DFT results

Within GGA-PBE, 2H-silicon carbide (+1% uniaxial strain along [0001]) is found to have an a-axis lattice constant of 3.089 Å, a unit-cell edge length c of 5.125 Å, a volumetric mass density of 3.144 g cm⁻³, a mean distance to the closest neighbouring atom of 1.895 Å, a shortest center-to-vertex distance in the C coordination polyhedron of 1.895 Å and a maximum first-shell bond length around carbon of 1.921 Å. In experiments on unstrained SiC (2H wurtzite, P63mc), the density is 3.2 g/cm³ (single crystal, X-ray density, X-ray diffraction). In experiments on unstrained SiC (α, wurtzite, P63mc), a = 3.081, c = 5.039 Å. MnFe$_{2}$Pd$_{4}$Pt$_{5}$ in #25 (on the lattice of MnFe2Pd4Ni5) was studied in GGA-PBEsol, where its magnetic moment per atom equals 1.00 μB/atom.